First-principles data

monoclinic InGa2Br8 (C2/m)
functional: r2SCAN+rVV10 shifted to the HSE06 gap
refractive index at 589 nm (along b): 1.94
refractive index at 589 nm (at 17° from a): 1.97
refractive index at 589 nm (at 22° from c): 2.14

SrOsO3 (C2/m)
functional: r2SCAN shifted to the HSE06 gap
refractive index at 589 nm (at 4° from b): 2.33
refractive index at 589 nm (at 31° from a): 2.63
refractive index at 589 nm (at 44° from c): 3.03

monoclinic Li6SeBr2Cl2 (C2/m)
functional: r2SCAN shifted to the HSE06 gap
refractive index at 589 nm (along b): 1.71
refractive index at 589 nm (at 3° from a): 1.71
refractive index at 589 nm (nearly perpendicular to the ab plane): 1.72

tetragonal NaAg4F5 (I4/m)
functional: r2SCAN shifted to the HSE06 gap
refractive index at 589 nm (across c): 2.10
refractive index at 589 nm (along c): 2.14